tetragonal SiS2 (space group I-42d); revPBE; harmonic mean of the directional hole effective masses: 1.504 m₀
Ca$_4$PSbO (space group #107); DFT-PBE; calculated E$_g$^dir: 1.318 eV